r²SCAN+rVV10 gives an isolated Ag atom on Cl–Si(111) with one Cl bonded to every outermost Si atom a shortest distance to an Cl atom at the most stable adsorption site of 2.50 angstrom, a z<sub>ad</sub> − z<sub>top</sub>(clean) at the lowest-energy site of 0.22 angstrom and an adatom local spin magnetic moment, magnitude, by Hirshfeld analysis at the energetically most favourable site of 0.02 Bohr magnetons.